Computed values

crystal; space group; method; mean distance from Pb to its nearest neighbour [Å]
SnPb2SiCGe3; Amm2; DFT (r2SCAN); 2.347